Formula, Space group, Theory, Volume [Å³/atom]
TlPd2Se3, R-3m, r2SCAN+rVV10, 23.3
GeWO4, C2/m, r2SCAN+U, 10.3
Ba2BiSbAs, Imm2, r²SCAN, 34.7
RbCu3Te2, C2/m, r²SCAN, 24.4